DFT results

When LiTaRuSi in F-43m is calculated with PET-OMat-S (machine-learned potential), the longitudinal sound velocity v_l (polycrystalline) is 5.783 km/s, the transverse sound velocity v_t of the polycrystalline aggregate is 3.250 km/s and the θ_D from elastic constants is 449.1 K. We ran r²SCAN+SOC on Ag1 Au1 Sn4 in P4/mmm, tetragonal and found that its density of states within about 0.4 eV of the Fermi energy is 0.437 states/eV per atom.